Simulation summary

H interstitial near the Al2O3/4H-SiC(0001) interface, 5.2 Å into the 4H-SiC from interface 1, the Si face, (0001), of 4H-SiC against Al2O3, bonded to 1 C + 1 Si at charge +1, bonded to 4 Si at charge -1 / HSE06 hybrid DFT (remark: one site in one model; shallow levels aren't counted) / stable charge with the Fermi level at the VBM of 4H-SiC 1 e / stable charge with the Fermi level at the CBM of 4H-SiC -1 e